{"compound": "Ti3MoGe2", "space_group": "P-3m1, No. 164", "method": "DFT (LDA)", "calculated band gap [eV]": 0.00}
{"compound": "MoC", "space_group": "P63/mmc, No. 194", "method": "MACE-MPA-0 (machine-learned potential)", "atomic volume [Å³/atom]": 11.8}
{"compound": "Sc4RuPd2Zn", "space_group": "R-3m, No. 166", "method": "HISS+SOC", "average DOS within approximately ±0.2 eV of the Fermi level [states/eV per atom]": 0.409}
{"compound": "MgSnZn2O4", "space_group": "P2/m, No. 10", "method": "MACE-MPA-0 (machine-learned potential)", "lowest ω_opt(Γ) (< 0 if imaginary) [1/cm]": -152.1}
{"compound": "BaZrIrAl", "space_group": "F-43m", "method": "DFT-r2SCAN", "remark": "doubtful: the cell is unstable against strain in DFT", "single-crystal elastic constant C11 [GPa]": 143.0, "single-crystal elastic constant C12 [GPa]": 81.37, "single-crystal elastic constant C44 [GPa]": -17.85}
{"compound": "RuIrNi3Al5", "space_group": "P4mm, No. 99", "system": "+3% biaxial strain in the (001) plane", "method": "PET-OMAD-S (machine-learned potential)", "elastic strain energy [meV per atom]": 18.74, "mean biaxial stress (tension positive) [GPa]": 8.209}
{"compound": "A15 Cr3Rh", "space_group": "Pm-3n, No. 223", "system": "-1% biaxial strain in the (001) plane", "method": "SevenNet-l3i5 (machine-learned potential)", "elastic strain energy [meV per atom]": 3.679, "mean biaxial stress (tension positive) [GPa]": -4.879}
{"compound": "cubic perovskite TlNiF3", "space_group": "Pm-3m, No. 221", "method": "DFT-PBEsol", "remark": "not the ground state", "total magnetic moment per atom [Bohr magnetons per atom]": 0.40, "observed": "TlNiF3 (6H, P63/mmc): saturation moment per atom = 0.084 μB (77 K)"}
{"compound": "La2Zr2O7", "space_group": "Fd-3m", "system": "+2% biaxial strain in the (001) plane, other dimensions held", "method": "DFT-PBEsol", "harmonic average of the effective mass of holes over crystal directions [m_e]": 0.808, "elastic strain energy [meV per atom]": 13.22, "mean biaxial stress (tension positive) [GPa]": 7.218}
{"compound": "Cd5Mg3S7Te", "space_group": "Cm, No. 8", "method": "GW (G0W0 from r2SCAN)", "optical absorption threshold at 10 per micron [eV]": 4.152, "reflectance at 589 nm [%]": 14.89, "RI at 589 nm": 2.257, "extinction coefficient k at 589 nm": 0.000, "RI at 193 nm": 2.463, "extinction coefficient k at 193 nm": 1.319}
{"compound": "VB3", "space_group": "R-3m, No. 166", "method": "TM", "average DOS within approximately ±0.2 eV of the Fermi level [states/eV per atom]": 0.156}
{"compound": "Nb2W2CN2", "space_group": "P1", "method": "PET-MAD-S 1.6 (machine-learned potential)", "atomic volume [Å³/atom]": 11.6}
{"compound": "IrGe4", "space_group": "P3121, No. 152", "system": "-1% uniaxial strain along [11-20]", "method": "DFT-PBEsol", "average DOS within approximately ±0.4 eV of the Fermi level [states/eV per atom]": 0.249, "elastic strain energy [meV per atom]": 0.692, "stress along the uniaxial loading direction (positive for tension) [GPa]": -1.346}
{"compound": "Pt3SSe5", "space_group": "Cm", "method": "rev-vdW-DF2", "average DOS within approximately ±0.2 eV of the Fermi level [states/eV per atom]": 0.209}
{"compound": "CoCu2", "space_group": "P-3m1, No. 164", "system": "-1.5% biaxial strain in the (0001) plane", "method": "PBEsol+DMFT", "calculated band gap [eV]": 0.00}
{"compound": "MnB4", "space_group": "Immm, No. 71", "method": "r2SCAN+SOC", "average DOS within approximately ±0.2 eV of the Fermi level [states/eV per atom]": 0.099, "largest local magnetic moment (spin contribution) [μB]": 0.717, "maximum on-site orbital magnetic moment (absolute value) [μB]": 0.008}